crystal; symmetry; system; theory; result
Cu2MgSnSe4; P-42m; 119Sn Mössbauer spectrum; r²SCAN; "Sn IS vs. CaSnO3 or SnO2 1.92 mm/s; Mössbauer quadrupole splitting of tin -0.02 mm/s; electric field gradient V_zz at Sn 0.26 ×10²¹ V/m²; electric field gradient asymmetry η at the tin nucleus 0.00"
AgInSnS4; Imma; 119Sn Mössbauer spectrum; r²SCAN; "Sn IS vs. CaSnO3 or SnO2 1.21 mm/s; Mössbauer quadrupole splitting of tin 0.37 mm/s; electric field gradient V_zz at Sn -4.27 ×10²¹ V/m²; electric field gradient asymmetry η at the tin nucleus 0.57"
Y3SnB; Pm-3m; 119Sn Mössbauer spectrum; r²SCAN; "Sn IS vs. CaSnO3 or SnO2 1.68 mm/s; Mössbauer quadrupole splitting of tin 0.00 mm/s"
Li2PbSnCl8; P-1; 119Sn Mössbauer spectrum; r2SCAN+rVV10; "Sn IS vs. CaSnO3 or SnO2 0.71 mm/s; Mössbauer quadrupole splitting of tin -0.89 mm/s; electric field gradient V_zz at Sn 10.5 ×10²¹ V/m²; electric field gradient asymmetry η at the tin nucleus 0.43"
In3Sn; Immm; 119Sn Mössbauer spectrum; r²SCAN; "Sn IS vs. CaSnO3 or SnO2 2.78 mm/s; Mössbauer quadrupole splitting of tin 0.29 mm/s; electric field gradient V_zz at Sn -3.38 ×10²¹ V/m²; electric field gradient asymmetry η at the tin nucleus 0.34"
IrAuSn2; P-3m1; 119Sn Mössbauer spectrum; r²SCAN; "Sn IS vs. CaSnO3 or SnO2 1.81 mm/s; Mössbauer quadrupole splitting of tin -0.79 mm/s; electric field gradient V_zz at Sn 9.56 ×10²¹ V/m²; electric field gradient asymmetry η at the tin nucleus 0.00"
Ni3Sn; Fm-3m; 119Sn Mössbauer spectrum; r²SCAN; "Sn IS vs. CaSnO3 or SnO2 1.28 mm/s; Mössbauer quadrupole splitting of tin 0.00 mm/s"
Sr2In3Sn2; C2/m; 119Sn Mössbauer spectrum; r²SCAN; "Sn IS vs. CaSnO3 or SnO2 2.16 mm/s; Mössbauer quadrupole splitting of tin -0.98 mm/s; electric field gradient V_zz at Sn 11.2 ×10²¹ V/m²; electric field gradient asymmetry η at the tin nucleus 0.58"
C4H10SeSn; P21/c; 119Sn Mössbauer spectrum; r2SCAN+rVV10; "Sn IS vs. CaSnO3 or SnO2 1.27 mm/s; Mössbauer quadrupole splitting of tin -0.59 mm/s; electric field gradient V_zz at Sn 6.41 ×10²¹ V/m²; electric field gradient asymmetry η at the tin nucleus 0.84"
PtSn(NH3)4Cl6; Cmce; 119Sn Mössbauer spectrum; r2SCAN+rVV10; "Sn IS vs. CaSnO3 or SnO2 0.68 mm/s; Mössbauer quadrupole splitting of tin 0.26 mm/s; electric field gradient V_zz at Sn -3.14 ×10²¹ V/m²; electric field gradient asymmetry η at the tin nucleus 0.09"
beta-SnWO4; -; 119Sn Mössbauer spectrum; r²SCAN; "Sn IS vs. CaSnO3 or SnO2 3.53 mm/s; Mössbauer quadrupole splitting of tin 1.75 mm/s; electric field gradient V_zz at Sn -21.1 ×10²¹ V/m²; electric field gradient asymmetry η at the tin nucleus 0.00"
LaAg2SnSe4; P2/m; 119Sn Mössbauer spectrum; r2SCAN+rVV10; "Sn IS vs. CaSnO3 or SnO2 2.86 mm/s; Mössbauer quadrupole splitting of tin 0.20 mm/s; electric field gradient V_zz at Sn -2.21 ×10²¹ V/m²; electric field gradient asymmetry η at the tin nucleus 0.77"